Computed values

CoSi$_{2}$(111) (bare, Si-Co-Si termination), C atom (bonded to 3 H and Si; one of 2 alike) of intact adsorbed SiMe2(NMe2)2, surface concentration Γ = 0.91 nm⁻²; RPBE ΔSCF on r2SCAN+rVV10 geometries (remark: not checked against measurements; the hole is probably overscreened in this small cell); C 1s core-electron binding energy shift (ΔCEBE) from C attached to 3 H and one Si in an isolated SiMe2(NMe2)2 molecule after adding the work function of the surface without adsorbate: 0.47 eV
amorphous In-Ga-Zn oxide (In:Ga:Zn = 2:1:1), O atom (of a hydroxyl; neighbours In at 2.27 Å (which has 6 O), In at 2.27 Å (5 O), In at 2.40 Å (5 O); H at 0.987 Å; 0.99 Å from the defect) at an O vacancy holding two H (charge +2; as one H on metal and a hydroxyl; the missing O was bonded to 3 In; nearest metals In at 1.9 Å, In at 2.1 Å, In at 2.3 Å, In at 3.1 Å and Ga at 3.3 Å); HSE06 on r2SCAN geometries (remark: such values missed their lab check; a learned potential made the glass; the sign means little, as η is near 1); ¹⁷O C_Q: -4.78 MHz; electric-field-gradient (EFG) asymmetry η: 0.94
one HF molecule on free-standing graphene with a ten-atom hole (two fused rings) whose 8 rim atoms each carry one H; HSE06-D3(BJ) on r2SCAN+rVV10 geometries (remark: r2SCAN+rVV10 missed its lab check on the few such cases measured); physical adsorption energy (negative = energetically favorable): -0.184 eV
amorphous HfO2 on amorphous SiO2, Hf atom (bonded to 5 O at 1.94 to 2.24 Å and 1 Si at 2.86 Å; 2.0 Å from the defect's centre; 1.2 Å into the amorphous HfO2 from the interface) at an O vacancy (charge 0; 0.3 Å into the amorphous HfO2 from the interface) in a stack; HSE06 ΔSCF (remark: atoms' shifts narrowly missed their lab check; one small model of the interface; the frozen core made Hf's shifts 21% too large in test molecules); Hf 4f binding energy shift relative to the average inside the defect-free amorphous HfO$_{2}$: -0.35 eV
clean Si(001)-(2×1) under −1.5% biaxial strain, reaction SiH2Cl2(g) → SiH2Cl* + Cl* (dissociative adsorption; the two halves go to the two atoms of one dimer) at whichever two nearby dimer atoms give the lowest path (bare Si and bare Si), A = 2.29 nm² per surface cell; transition-state theory on RPBE//r2SCAN+rVV10 (remark: r2SCAN+rVV10 missed its lab check on barriers); log10 r (r in s⁻¹ per free site), from the gas phase at 1 Torr and 400 °C: -1.4; log10 r (r in s⁻¹ per free site), from the gas phase at 1 Torr and 600 °C: -0.8; log10 r (r in s⁻¹ per free site), from the gas phase at 1 Torr and 800 °C: -0.3; log10 r (r in s⁻¹ per free site), from the gas phase at 1 Torr and 1000 °C: 0.0
the gas-phase dissociation SiH2Et2 → SiHEt2 + H; B2GP-PLYP-D3(BJ)//ωB97X-D3(BJ) (remark: not checked against measurements); bond dissociation energy at 0 K: 3.87 eV
InGaZnO$_{4}$ (amorphous), Ga atom (bonded to 4 O; 3.51 Å from the defect) at an O vacancy (charge 0; the missing O was bonded to 1 In, 1 Ga and 2 Zn; nearest metals Ga at 1.5 Å, Zn at 1.7 Å, In at 2.3 Å, Zn at 2.6 Å and Zn at 3.3 Å); r²SCAN (remark: not checked against measurements; a learned potential made the glass; with the core hole its sign may differ); Ga 1s BE shift (initial state only) vs. mean Ga BE of the defect-free film: -0.17 eV; change in the atom's initial-state Ga 1s binding energy on introducing the defect: 0.03 eV
gas-phase AlCl(AsH₃) fragmenting into Al(AsH₃) and atomic chlorine; CCSD(T)//ωB97X-D3(BJ) (remark: not checked against measurements); bond dissociation energy at 0 K: 5.03 eV
a-In–Ga–Zn–O with cation ratio In:Ga:Zn = 10:1:1, 6 Ga atoms, non-defective cell, melt-quench realization 1; LAK on r2SCAN geometries (remark: such values missed their lab check; a learned potential made the glass); absolute gallium-71 quadrupolar coupling C_Q averaged over all gallium atoms: 17.0 MHz; ⁷¹Ga QCC C_Q (mean magnitude over the 5 atoms with oxygen coordination number 4): 16.0 MHz
amorphous In-Ga mixed oxide with a molar In-to-Ga ratio of 1:5, Ga atom (bonded to 4 O; 2.52 Å from the defect) at interstitial H (charge -1; as a hydroxyl; nearest metals Ga at 2.5 Å, In at 2.6 Å, Ga at 2.7 Å, Ga at 3.0 Å and Ga at 3.1 Å); r²SCAN (remark: not checked against measurements; a learned potential made the glass; metals trap two of the electrons, and in HSE06 such forms are almost never as stable as charge +1; without the cell's charged background, about 0.2 eV higher per unit of positive charge; with the core hole its sign may differ); Ga 1s BE shift (initial state only) vs. mean Ga BE of the defect-free film: -0.58 eV; change in the atom's initial-state Ga 1s binding energy on introducing the defect: -0.34 eV
amorphous In-Ga-Zn oxide (In:Ga:Zn = 5:1:6), O atom (bonded to 2 In and 2 Zn; 2.42 Å from the defect) at an O vacancy holding two H (charge +2; as one H on metal and a hydroxyl; the missing O was bonded to 1 In and 3 Zn; nearest metals Zn at 1.8 Å, In at 2.0 Å, Zn at 2.4 Å, Zn at 2.4 Å and In at 3.6 Å); LAK on r2SCAN geometries (remark: such values missed their lab check; a learned potential made the glass; includes a lasting rearrangement of the glass); ¹⁷O C_Q: -2.97 MHz
free-standing ZrO$_{2}$ slab (parent phase: monoclinic P21/c, orientation: (-101), cation layers: 16), clean surface; r2SCAN+rVV10 (remark: not checked against measurements); surface formation energy (mean of both faces): 1.65 J/m²; ΔE$_{tot}$ w.r.t. the bulk P21/c phase: 228.0 meV per cation; absolute vacuum-level difference between the two surfaces: 0.00 eV
CH$_{2}$C(C)O_ads on molybdenum (110); rev-vdW-DF2; Bader net charge Q$_{ads}$: -1.63 e; ΔΦ upon adsorption (1 adsorbate per 1.12 nm²): -0.10 eV; top harmonic vibrational frequency of the adsorbed species: 3097 cm⁻¹
interstitial H near the interface of nitrided SiO2 on 4H-SiC(11-20), 5.3 Å into the 4H-SiC from interface 2, bonded to 1 C + 1 Si at charge +1, bonded to 4 Si at charge -1; HSE06 (remark: one site in one model; its depth differs with its charge; this method missed its lab check); Hubbard U of the defect level, U_eff, with q = 0 as the middle charge state: -1.20 eV
C11b MoSi2(110) / 1 atomic plane of rock-salt TiN(001) / C11b MoSi2(110) junction, written from the bottom layer up, lattice-matched with 6:12:6 surface cells, strains up to 2.5%, close-packed rows misoriented by 3° at the lower interface and 3° at the upper; r²SCAN (remark: an idealized interface; a layer is distorted or partly rebuilt); net charge per unit area of the bottom MoSi$_{2}$ from Bader analysis: 0.0 e/nm²; σ$_{Bader}$(TiN): -0.5 e/nm²; upper-MoSi$_{2}$ net Bader charge per unit area: 0.5 e/nm²
gas-phase reaction Hf(CH3)2Cp2 + Si(OH)(OSiH3)3 → Hf(OSi(OSiH3)3)(CH3)2Cp + CpH, second reactant: a molecular model of a lone silanol; surface modeled: silica; transition-state theory with Eckart tunneling on r2SCAN-D4//ωB97X-D3(BJ) (remark: not checked against measurements; part of the path wasn't followed, so the barrier may be higher); log10 k$_{HPL}$ at 100 °C (k in cm³/molecule/s): -23.2; log10 k$_{HPL}$ at 200 °C (k in cm³/molecule/s): -22.1; log10 k$_{HPL}$ at 300 °C (k in cm³/molecule/s): -21.4; log10 k$_{HPL}$ at 400 °C (k in cm³/molecule/s): -20.8
transition state of the gas-phase oxidative addition Ir(acac)(cod) + H2 → IrH2(acac)(cod), singlet path; acac: acetylacetonate, cod: 1,5-cyclooctadiene; ωB97X-D3(BJ); scissile H–H bond length: 1.06 Å; Mayer bond order of the breaking H-H bond: 0.45; Ir-H distance (shorter forming bond): 1.65 Å; Ir-H Mayer bond order (shorter forming bond): 0.52; Ir-H distance (longer forming bond): 1.70 Å; Ir-H Mayer bond order (longer forming bond): 0.50
boron substituting for a threefold-coordinated silicon atom bonded to three nitrogen atoms close to the interface of SiO$_{2}$ on Si$_{3}$N$_{4}$, 6.8 angstroms inside the Si$_{3}$N$_{4}$ (amorphous) from interface 1; HSE06 (remark: one site in one model; not checked against measurements); passivation reaction energy (negative if exothermic) exchanging atoms with α-rhombohedral B and Si (Fermi level at mid-gap of amorphous Si3N4): -0.72 eV
α-quartz SiO2 in P3221, interstitial F, charge -1, C1 symmetry, atom: the defect's F, with 1 Si as neighbours; r²SCAN; highest single-atom vibrational wavenumber with all other atoms frozen: 535 cm⁻¹; middle principal Einstein frequency of the atom with the rest of the lattice held fixed: 353 cm⁻¹; single-atom vibrational frequency in the softest direction with all other atoms frozen: 287 cm⁻¹
gaseous AlH3(SMe2); PBE0-D3(BJ); min. d(Al-H) (central atom–ligand): 1.597 Å; d$_{max}$(Al-H), center to ligand: 1.607 Å; d_Al-S (central atom-ligand bond): 2.438 Å; intrinsic atomic orbital (IAO) charge of the central Al atom: 0.42 e; net Bader charge on the Al center: 2.23 e
neutral He atom interacting with a neutral Cr atom in vacuum, lowest-lying state found, measured from the free-atom dissociation limit; scalar-relativistic PBE0 (remark: not checked against measurements); E$_{int}$ at R = 2 Å: 0.413 eV; E$_{int}$ at R = 2.2 Å: 0.271 eV; E$_{int}$ at R = 2.4 Å: 0.180 eV; E$_{int}$ at R = 2.6 Å: 0.118 eV; E$_{int}$ at R = 2.8 Å: 0.075 eV
the reaction NH2N* → NH2* + N* on Rh(111); harmonic transition-state theory on RPBE//rev-vdW-DF2; log10 k$_{fwd}$ (s⁻¹) at 200 °C: 4.0; log10 k$_{fwd}$ (s⁻¹) at 300 °C: 5.5; log10 k$_{fwd}$ (s⁻¹) at 400 °C: 6.6; log10 k$_{b}$ (s⁻¹ per site, unit coverages) at 300 °C: -1.9
vapor-phase conversion of GaF$_{3}$ and BCl$_{3}$ into GaClF$_{2}$ and BCl$_{2}$F by exchange of ligands; CCSD(T)//ωB97X-D3(BJ) (remark: not checked against measurements); H(products) − H(reactants) at 298 K: -93.6 kJ mol⁻¹
orthorhombic Pt$_{3}$Sc$_{2}$Si$_{2}$ in Pbam, #55, after r2SCAN structural relaxation, unit cell with c < a < b; PBEsol; ρ₀λ product along a (constant mean free path approximation): 115 ×10⁻¹⁶ Ω m²; product of bulk resistivity and electron mean free path for current along b, with constant mean free path: 46.0 ×10⁻¹⁶ Ω m²; c-axis ρ₀λ figure of merit in the constant-mean-free-path approximation: 35.0 ×10⁻¹⁶ Ω m²; product of bulk resistivity and electron mean free path ρ$_{0λ}$ (constant λ, conductivity averaged over directions): 50.8 ×10⁻¹⁶ Ω m²
m-HfO$_{2}$(-111) surface without adsorbates, band of the C-H stretch of CH3 bonded to N (the 3rd highest in wavenumber of 3 such; one mode per cell) at the reacting site after the step SiMe3(NMe2) → SiMe3* + NMe2*, in-plane cell area of 1.3 nm²; rev-vdW-DF2 (remark: the product may have lower forms); average bond length for the stretching mode: 1.127 Å
the gas-phase reaction Mg(tBu)Cl → MgCl + tBu; CCSD(T)//PBE0-D3(BJ) (remark: not checked against measurements); ΔH$_{diss}$(298 K) of the bond: 207.2 kJ mol⁻¹
gaseous BMe2, name: dimethylboron; binary-encounter-Bethe (BEB) theory on Hartree-Fock orbitals with an ωB97M-V threshold (remark: not checked against measurements); total electron ionization (EI) cross-section maximum: 8.20 Å²; electron impact energy at maximum σ$_{ion}$: 70 eV
the aqueous cleavage of the Si-H bond of Si(SiH3)3-H (a cluster model of silicon) by acid hydrolysis with H3O⁺, 3 further explicit waters, etchant at 1 mol/L, direct path with no adduct; ωB97M-V/C-PCM//B3LYP-D4 (remark: this method missed its lab check; probably too high, as the hydronium must stay beside the bond); ΔG$_{RC}$ relative to isolated reactants (T = 25 °C): 45.3 kJ mol⁻¹; ΔG(separated reactants → TS) at 25 °C for Si–H rupture accompanied by Si–O formation and 3 H transfers: 141.1 kJ mol⁻¹; relative free energy of the product complex (PC) at 25 °C, with the sum of the isolated reactants set to zero: 7.5 kJ mol⁻¹
the reaction Ti(CH3)2Cl2* + H* → Ti(CH3)Cl2* + CH4* on Al-terminated γ-TiAl(110); harmonic transition-state theory on rev-vdW-DF2 (remark: this method missed its lab check on barriers); log₁₀(k$_{1}$/s⁻¹), forward step, per site with θ = 1 for each adsorbed reactant, T = 200 °C: -2.2; log₁₀(k$_{1}$/s⁻¹), forward step, per site with θ = 1 for each adsorbed reactant, T = 300 °C: 0.5; log₁₀(k$_{1}$/s⁻¹), forward step, per site with θ = 1 for each adsorbed reactant, T = 400 °C: 2.4; log10 k$_{b}$ (s⁻¹ per site, unit coverages) at 300 °C: -0.1
hydroxylated w-ZnO(0001) with 5.6 bridging OH nm⁻², full inhibitor layer of aniline (bound by aniline + OH* → C6H6N* + H2O), inhibitor coverage 4.9 nm⁻² (molecules), 1.44 nm² cell; r2SCAN+rVV10 (remark: the full layer is unfavourable at 200 °C and 100 Pa); highest occupied Kohn-Sham eigenvalue of the slab, measured from the vacuum level: -4.46 eV; lowest unoccupied state of the slab, referenced to vacuum: -3.99 eV
wurtzite GaN in P63mc, Zn on Ga's site, net spin 1 μB at charge 0 and 0 μB at charge -1; r²SCAN (remark: depends on the cell's size; from an extrapolated curve; such barriers missed their lab check, and real ones can be far lower); classical thermal barrier for hole capture from the 1D configuration-coordinate model, starting charge state -1: 0.00 eV
a-Al$_{2}$O$_{3}$ with an OH site density of 7.2 sites/nm², reaction O-H* + MoCl5 → O-MoCl4* + HCl at a full inhibitor layer of 1-octanethiol (bound by OctSH + OH* → C8H17S* + H2O; 4.5 per nm²), less one molecule per cell,, 1.11 nm² surface unit cell, gas-phase pressure of 10 Pa; transition-state theory on r2SCAN+rVV10 (remark: not checked against measurements; no saddle was found; one patch of a glass that a learned potential made; the products lie above the transition state; the slab has a lower form; with estimated vibrations); common logarithm of the net per-site reaction rate in s⁻¹ at 250 °C, competition from other reactions ignored: -5.8; common logarithm of the net per-site reaction rate in s⁻¹ at 400 °C, competition from other reactions ignored: -4.1; common logarithm of the net per-site reaction rate in s⁻¹ at 550 °C, competition from other reactions ignored: -3.1